DFT results

At the BEEF-vdW on rev-vdW-DF2 geometries level, an ordered monolayer of the amine C8H19N (R-NH2 → RNH2*, R = octyl) on bare β-Ga2O3(010) (4.37 molecules per nm², 3 per cell) (remark: not checked against measurements; the uncoated surface has a lower, rebuilt form; includes a rearrangement of the surface) shows a monolayer formation energy per molecule from the uncoated substrate and the vapor (negative values favorable) of -1.75 eV.
According to r2SCAN, CdTe (cadmium telluride) in No. 216 (in shear on (110) along [1-10], other stresses relaxed) has a true stress in shear at 42% strain of 2.46 GPa and a true stress in shear at 45.5% strain of 2.73 GPa.